First-principles data

| Crystal | Symmetry | Case | Theory | Remark | Result |
|---|---|---|---|---|---|
| rubidium dodecahydro-closo-dodecaborate | Fm-3 | - | r2SCAN | - | phonon cut-off frequency ν_max 2595 1/cm; arithmetic mean of the phonon frequencies 974 1/cm; Debye characteristic temperature from the first moment of the phonon spectrum 1869 K; maximum phonon gap 1450 1/cm; zero-point energy 181.2 meV/atom; specific heat capacity at constant volume c_V (T = 298 K) 0.787 J g⁻¹ K⁻¹ |
| Mg1 N2 Zr1 | R-3m | - | r2SCAN | - | r.m.s. amplitude of thermal vibration of Mg along the c-axis at T = 298 K 0.067 Å; u_rms of Mg perpendicular to c at 298 K 0.078 Å; r.m.s. amplitude of thermal vibration of Zr along the c-axis at T = 298 K 0.064 Å; u_rms of Zr perpendicular to c at 298 K 0.052 Å; r.m.s. amplitude of thermal vibration of N along the c-axis at T = 298 K 0.063 Å; u_rms of N perpendicular to c at 298 K 0.062 Å |
| LaHfF7 | P21 | - | r2SCAN | - | highest e_31,f under substrate clamping 0.12 C m⁻²; maximum energy harvesting figure of merit 0.21 GPa |
| Ba2 Bi1 Ca2 O1 Sb1 | I4mm | - | r2SCAN+rVV10 and r2SCAN | - | frequency of the most intense IR-active phonon 254 1/cm; integrated molar absorption coefficient of the strongest IR band 1311 km/mol; total integrated IR intensity 3289 km/mol; ω_LO,max 330 1/cm |
| Ca2 In1 O6 Os1 | P2_1/c | - | r2SCAN | without LO-TO splitting | highest Γ-point phonon frequency 754 1/cm |
| Fe1 Ru2 Ta1 | Fm-3m | - | PBEsol | - | spin-resolved plasma frequency (majority channel) 3.0 eV; majority-spin electronic density of states N_↑(E_F) 0.15 per eV per atom; majority-spin electron–phonon coupling constant λ 0.19; transport e-ph coupling strength of majority-spin electrons 0.19; spin-resolved plasma frequency (minority channel) 3.2 eV; Fermi-level DOS of minority-spin electrons 0.35 per eV per atom |
| Ba6 Bi2 O18 Te3 | Immm | - | HSE06 | - | ion-clamped dielectric constant 4.20; RI 2.05; birefringence Δn 0.022; R (below E_g) 0.118; electronic polarizability α_e 56.9 Å³ per formula unit |
| zinc-blende cadmium selenide | - | n-type carriers | PBEsol on HSE06 bands | - | highest phonon energy ħω_max 25 meV |
| B2 Ba3 S6 | C2/c | - | r2SCAN+rVV10 | - | mean force-constant self-term for Ba 73 N/m; mean force-constant self-term for B 286 N/m; mean force-constant self-term for S 149 N/m |
| Ca3CoScO6 | R-3c | at 300 K | r2SCAN+U | - | intragranular κ_lat along the a axis (grain size 100 nm) 5.0 W/(m·K); intragrain lattice thermal conductivity along b for a grain size of 100 nm 5.0 W/(m·K); phonon thermal conductivity in the c direction inside one 100 nm grain 11 W/(m·K) |
| Bi12GeO20 | I23 | electrons | HSE06 with spin–orbit coupling | - | 300 K Seebeck coefficient when doped to 1e+18 carriers per cubic centimeter -539 μV K⁻¹; 300 K Seebeck coefficient when doped to 1e+19 carriers per cubic centimeter -342 μV K⁻¹; 300 K Seebeck coefficient when doped to 1e+20 carriers per cubic centimeter -158 μV K⁻¹; 300 K Seebeck coefficient when doped to 1e+21 carriers per cubic centimeter -42 μV K⁻¹ |
| BiSe2 | C2/m | - | r2SCAN+rVV10 | - | single-axis rms displacement u_rms (Bi, 298 K) 0.131 Å; single-axis rms displacement u_rms (Se, 298 K) 0.127 Å |